DFT results

An Au–Cr defect pair (Au_Si–Crᵢ) in Si (charge 0, spin 3/2, about C3v symmetry, nucleus: Si with 4 Si at 2.32 to 2.35 Å, 4.83 Å from the atom with the most spin, mean of 3 alike) was studied in DD-PBE0 on HSE06 geometries (remark: may be spin-contaminated; sensitive to the k-mesh), where its net spin on the atom (in its Voronoi cell) equals 0.011 electrons.

A Hf–P defect pair (Hf_Ge–P_Ge) in α-quartz GeO₂ (space group P3₁21) (charge 0, spin 1/2, about C1 symmetry, nucleus: P with 4 O at 1.53 to 1.56 Å, part of the defect, 3.55 Å from the atom with the most spin) was studied in PBEsol on HSE06 geometries (remark: this charge is never the stable one), where its net spin on the atom (in its Voronoi cell) equals 0.003 electrons.

A Mn–Si defect pair (Mn_Ga–Si_Ga) in GaN (charge +1, spin 2, about Cs symmetry, nucleus: Mn with 4 N at 1.94 to 2.09 Å, part of the defect and with the most spin) was studied in HSE, where its net spin on the atom (in its Voronoi cell) equals 3.842 electrons, its net s spin on the atom (in its PAW sphere) equals 0.027 electrons, its net p spin on the atom (in its PAW sphere) equals 0.051 electrons and its net d spin on the atom (in its PAW sphere) equals 3.671 electrons.

A Bi substitutional on La (Bi_La) in hexagonal La₂O₃ (space group P3̄m1) (charge +1, spin 1/2, about C3v symmetry, nucleus: La with 7 O at 2.37 to 2.77 Å, 4.67 Å from the atom with the most spin, mean of 3 alike) was studied in PBEsol on HSE06 geometries (remark: this charge is never the stable one), where its net spin on the atom (in its Voronoi cell) equals 0.001 electrons.

A Ga–Nb defect pair (Ga_Sn–Nb_Sn) in rutile SnO₂ (charge +1, spin 1/2, about Cs symmetry, nucleus: Nb with 6 O at 1.86 to 2.09 Å, part of the defect, 4.81 Å from the atom with the most spin) was studied in r2SCAN on HSE06 geometries, where its net spin on the atom (in its Voronoi cell) equals -0.001 electrons.

Cr on Si's site in zinc-blende SiGe (space group F-43m) (an ordered alloy, charge -1, spin 3/2, about C3v symmetry, nucleus: Si with 4 Ge at 2.40 Å, 7.85 Å from the atom with the most spin, mean of 6 alike) was studied in DD-PBE0 on HSE06 geometries (remark: may be spin-contaminated), where its net spin on the atom (in its Voronoi cell) equals -0.008 electrons.

A W–vacancy defect pair (W_Hf–V_O) in monoclinic HfO₂ (charge +1, spin 1/2, on the O site with 4 Hf at a mean 2.20 Å, about C1 symmetry, nucleus: Hf with 7 O at 2.04 to 2.23 Å, 3.38 Å from the atom with the most spin) was studied in HSE, where its net spin on the atom (in its Voronoi cell) equals 0.007 electrons, its net s spin on the atom (in its PAW sphere) equals 0.001 electrons and its net d spin on the atom (in its PAW sphere) equals 0.006 electrons.

Within PBEsol on HSE06 geometries, an Y–vacancy defect pair (Y_Al–V_Al) in α-Al₂O₃ (charge 0, spin 1/2, about C1 symmetry, nucleus: Y with 7 O at 2.09 to 2.83 Å, part of the defect, 7.11 Å from the atom with the most spin) (remark: a lower, rearranged state exists) is found to have a net spin on the atom (in its Voronoi cell) of 0.000 electrons.